Q: What does transition-state theory on r2SCAN+rVV10 give for the reaction O-SiH2I* + H2O → O-SiH2(OH)* + HI (co-reactant's ligand exchange; following O-H* + SiH2I2 → O-SiH2I* + HI; the grafted Si is bonded to one O of the surface) on hydroxylated (101) surface of α-cristobalite SiO<sub>2</sub>, 4.9 OH nm⁻², all single silanols (1.63 nm² cell) (remark: this method missed its lab check on barriers)?
A: The log10 k (s⁻¹) for barrier crossing from the adsorbed state, 300 °C is 7.0 and the log10 k (s⁻¹) for barrier crossing from the adsorbed state, 400 °C is 7.7.

Q: What does r2SCAN give for the (O<sub>P</sub>–N<sub>P</sub>) defect complex in gallium phosphide (charge +1, Cs symmetry, local vibrational mode: the highest of 6, mainly a stretch of Ga-N)?
A: The fractional contribution of the defect's nitrogen atom to the kinetic energy of the mode is 0.91, the squared amplitude of the normalized mass-weighted eigenvector on a Ga atom 1.96 Å from the defect N is 0.07 and the tilt of the defect N atom's oscillation direction away from ⟨111⟩ is 19 deg.

Q: What does r2SCAN give for an In atom (bonded to 6 O; to 5 O without the defect; 3.88 Å from the defect) at an O vacancy (charge 0; the missing O was bonded to 4 In; nearest metals In at 2.0 Å, In at 2.1 Å, In at 2.2 Å, In at 2.6 Å and Ga at 3.5 Å) in amorphous In-Ga-Zn oxide (In:Ga:Zn = 3:1:2) (remark: not checked against measurements; a learned potential made the glass; includes a lasting rearrangement of the glass; with the core hole its sign may differ)?
A: The initial-state In 1s binding energy relative to the average for indium in the defect-free film is 0.17 eV and the initial-state indium 1s core-electron binding energy minus that of the same atom without the defect is 0.18 eV.

Task: estimate the HSE06 + transition-state theory with r2SCAN prefactors result for an O vacancy with two H inside, in non-crystalline InGaZnO<sub>4</sub> (mean over sites) (remark: a learned potential made the glass; not checked against measurements).
Answer: log10 of the rate per second for two H on metal sites converting to one H on metal and a hydroxyl, lowest-barrier path, charge 0, at 100 °C -2.7 and log10 of the rate per second for two H on metal sites converting to one H on metal and a hydroxyl, lowest-barrier path, charge 0, at 250 °C 1.9

Task: estimate the r2SCAN result for an ordered alloy with Si on 1 of 8 P sites in InP in F-43m (neutral In8P7Si cell of symmetry F-43m, in shear on (111) along [11-2], other stresses relaxed).
Answer: shear component of the Cauchy stress at an imposed shear strain of 1.4% 0.25 GPa, shear component of the Cauchy stress at an imposed shear strain of 3.5% 0.62 GPa, shear component of the Cauchy stress at an imposed shear strain of 7% 1.24 GPa, shear component of the Cauchy stress at an imposed shear strain of 10.5% 1.84 GPa, shear component of the Cauchy stress at an imposed shear strain of 14% 2.40 GPa and shear component of the Cauchy stress at an imposed shear strain of 17.5% 2.88 GPa

Q: What does rev-vdW-DF2 give for the band of the antisymmetric P-H stretch of PH2 bonded to Ge (one mode per cell) at the reacting site after the step PH3(g) → PH2* + H* (at the two atoms of one dimer (bare Ge and bare Ge)) on clean, 2×1-reconstructed (001) face of germanium (2.6 nm² cell) (remark: the product may have lower forms)?
A: The harmonic normal-mode frequency is 2265 cm⁻¹.

Task: estimate the r2SCAN on HSE06 geometries result for the (Be<sub>Si</sub>–B<sub>C</sub>) defect complex in 4H-silicon carbide (4H polytype, charge -2, spin 1/2, on the hexagonal site of Si and the quasi-cubic site of C, about Cs symmetry, nucleus: Si with 3 C at 1.89 to 1.91 Å and 1 B at 1.91 Å, 1.91 Å from the atom with the most spin) (remark: the isotropic part lacks core polarization).
Answer: ²⁹Si isotropic hyperfine coupling constant 22.2 MHz and silicon-29 dipolar hyperfine coupling constant (A∥ − A<sub>iso</sub>)/2 1.27 MHz

Q: What does r2SCAN+rVV10 give for the reaction HCl(g) → HCl(surface, split or whole) on HCl-treated TiO<sub>2</sub> anatase (001) (bare before treatment, 5.5 HCl/nm² adsorbed) (1.28 nm² cell) (remark: not checked against measurements; a rebuilt layer, which a real surface needn't reach; the starting surface has a lower form)?
A: The average reaction energy from zero to this coverage is -1.54 eV and the average ΔE of reaction over the coverage range from 3.1 per nm² to the present coverage is -0.98 eV.

Task: estimate the RPBE ΔSCF on r2SCAN+rVV10 geometries result for a surface Si atom (bonded to 2 Si and 4 Ti, and to C of the adsorbate; 0.1 Å below the adsorbate-free surface's top heavy atom) beside intact adsorbed CH2 on clean C54-TiSi<sub>2</sub>(001) (coverage 0.64 per nm²) (remark: its lab check passed, but had no case like this; the thin slab distorts; the surface is metastable, as it has a lower form).
Answer: BE(Si 2p3/2) relative to the Fermi edge with single-line experimental calibration 99.50 eV and silicon 2p3/2 core-electron binding energy shift (ΔCEBE) from the same level in the substrate 0.42 eV

Q: What does rev-vdW-DF2 give for an ordered monolayer of the carboxylic acid C7H6O2 (R-COOH → RCOO* + H*, R = phenyl, H* on a surface anion) on bare GaN(10-10) (2.43 molecules per nm², 2 per cell) (remark: this kind of calculation missed its lab check; such tilts were far too large)?
A: The average inclination of the tails to the substrate normal is 49 deg.

Task: estimate the PBEsol ΔSCF on r2SCAN+rVV10 geometries result for a surface Al atom (bonded to 3 N, and to C of the adsorbate; 0.1 Å above the adsorbate-free surface's top heavy atom) beside reacted AlMe2(OiPr) (split into C4H10AlO (on Al and N) and CH3 (on Al)) on bare AlN(10-10) (coverage 0.59 per nm²) (remark: its lab check passed, but had no case like this; other products may be lower).
Answer: aluminum 2p3/2 core-electron binding energy shift (ΔCEBE) from the same level in the substrate -0.05 eV

Q: What does r2SCAN+rVV10 give for a surface O atom (bonded to H and 2 Ga; 0.1 Å below the adsorbate-free surface's top heavy atom) beside reacted H2S (split into SH (on Ga) and H (on O)) on adsorbate-free β-Ga<sub>2</sub>O<sub>3</sub>(010) (coverage 0.73 per nm²) (remark: the surface is metastable, as it has a lower form; other products may be lower)?
A: The bond length d(O-H) is 0.96 Å, the minimum bond distance r<sub>min</sub>(O–Ga) is 1.83 Å and the O-Ga bond length (max) is 2.05 Å.

Task: estimate the HSE06 result for the Ca<sub>Sn</sub> defect in rutile tin dioxide (charge +1, spin 3/2, about Cs symmetry, nucleus: Sn with 6 O at 1.97 to 2.14 Å, 2.14 Å from the atom with the most spin) (remark: the ground state is unsure; the isotropic part lacks core polarization).
Answer: A(¹¹⁹Sn) principal value (smallest in magnitude) 34.1 MHz, ¹¹⁹Sn hyperfine A-tensor eigenvalue with the second-largest absolute value 36.6 MHz and largest-magnitude principal value of the ¹¹⁹Sn hyperfine tensor 40.9 MHz

Task: estimate the DD-r2SCAN result for the (V<sub>Si</sub>–Se<sub>Si</sub>) defect complex in silicon (in its lowest form at each charge).
Answer: minimum eigenvalue of the elastic dipole tensor P(q = -1), electron chemical potential at the VBM (positive for a defect that expands the host) -16.2 eV, median eigenvalue of P<sub>ij</sub> for q = -1 and E<sub>F</sub> = E<sub>v</sub> (positive = lattice expansion) -5.4 eV and largest principal value of the elastic dipole tensor in charge state -1 with the Fermi level at the VBM (positive for lattice expansion) -4.0 eV

Task: estimate the r2SCAN+rVV10 result for one N atom on free-standing monolayer h-BN with a four-atom hole (one N and its three neighbours) whose 6 rim atoms are replaced by O (remark: not checked against measurements; roughly relaxed, and needn't be a minimum or a saddle).
Answer: energy versus the free atom at the pore neck of the widest channel 0.37 eV

Q: What does r2SCAN + T-matrix and Boltzmann transport give for Pb on Mg's site in MgO in Fm-3m (charge +2, no free-carrier scattering) (remark: this method missed its lab check on dopants that give free carriers; the defect's scattering is probably a little low)?
A: The lattice contribution to the thermal conductivity at 300 K with 1 × 10¹⁷ defects per cm³ is 53.7 W m⁻¹ K⁻¹, the phonon heat conductivity for 1 × 10¹⁸ defects per cubic centimetre at 300 K is 53.2 W m⁻¹ K⁻¹, the k<sub>L</sub> (300 K, defect conc. 1e19 cm⁻³) is 49.6 W m⁻¹ K⁻¹, the lattice heat conductivity for 1 × 10²⁰ defects per cubic centimetre at 300 K is 34.2 W m⁻¹ K⁻¹ and the phonon heat conductivity for 1 × 10²¹ defects per cubic centimeter at 300 K is 12.2 W m⁻¹ K⁻¹.